Computed values

Q: What does LDA give for germanium carbide (P42/mnm, #136)?
A: The mean electron mass is 0.36 m_e.

Task: estimate the r2SCAN+D3(BJ) result for ordered MoS1.2Se0.8 (Cm, #8) (remark: doubtful).
Answer: mean electron mass 0.67 m_e

Task: estimate the HISS result for a sheet of CaPS3 (R-3, #148) (N = 3 layers).
Answer: mean electron mass 0.57 m_e

Q: What does LDA give for Cu4ZrS4 (I-42m)?
A: The mean electron mass is 0.55 m_e.